Computed values

Crystal; Case; Functional; Remark; Mode kinetic energy fraction on N at 1.66 Å from the defect's B; Fraction of the mode's kinetic energy localized on the defect's B atom; Fractional contribution to the kinetic energy of the mode from one nitrogen atom located 1.36 Å from the defect nitrogen; Fractional contribution to the mode's kinetic energy from the larger contributor of 2 nitrogen atoms 1.64 Å from the defect's boron; Fraction of the mode's kinetic energy on an N atom 1.64 Å from the defect's B (smaller fraction of 2 such atoms); Fraction of the mode's kinetic energy localized on the defect's N atom
hexagonal GaN; B_Ga-N_i complex, charge 0, Cs symmetry, local vibrational mode: the 5th highest of 10; r2SCAN; may lie within the host's longitudinal optical band; 0.34; 0.18; 0.10; 0.09; 0.09; 0.05